Calculated properties

Pb3Sn2SeTe4 (R-3m), -0.8% (11-20) biaxial strain / DFT-PBEsol (remark: doubtful: the gap is so narrow that the bands may be crossed or inverted) / calculated smallest valence-to-conduction band gap at the same k-point 0.191 eV
Rb2AuCl (rubidium gold chloride) (Fm-3m) / DFT (LDA) / lowest zone-center optical phonon frequency (negative if imaginary) 71.38 1/cm
Mg2TaN3 (magnesium tantalum nitride) (Cmc21) / DFT-PBEsol / V/N 13.1 Å3/atom
TiW6 intermetallic (R-3m) / DFT-PBEsol / electronic density of states near the Fermi level (within about 0.2 eV) 0.400 states/eV per atom / Voigt–Reuss–Hill shear modulus 128.3 GPa / Young's modulus (Voigt–Reuss–Hill average) 335.6 GPa / c11 460.3 GPa / c12 204.7 GPa / c13 211.4 GPa
magnetite (Fe3O4) (Fd-3m), at 5 GPa / AM05 (remark: doubtful: the run may have ended in a false, metastable or unconverged electronic or spin state) / net magnetic moment μ 1.75 μB/atom [expt.: Fe3O4 (magnetite, Fd-3m) at ambient pressure: saturation moment per atom 0.586 μB (0 K)]
C2Br4S2 (P21/c) / HSE06+D3(BJ) / lowest zone-center optical phonon frequency (negative if imaginary) 14.52 1/cm
LiPtAl2 intermetallic (Fm-3m) / MS0 / calculated band gap 0.00 eV
Rb2CrF4 (I4/mmm) / DFT-HSE06 / highest spin moment of any atom 3.355 μ_B
V2CGe (R-3m) / r2SCAN+SOC / V/N 12.0 Å3/atom
Ag2Ga2SeSTe2 (C2), +1% biaxial strain in (001), no Poisson relaxation / DFT-PBEsol / lowest zone-center optical phonon frequency (negative if imaginary) 24.73 1/cm
Fr2WOCl5 (I4mm), +1% (001) biaxial strain / PET-MAD-S 1.6 (machine-learned potential) / V/N 30.1 Å3/atom
N (P63/mmc), uniaxial [11-20] strain of +3% / rev-vdW-DF2 (remark: doubtful: two programs disagree under rev-vdW-DF2) / V/N 22.2 Å3/atom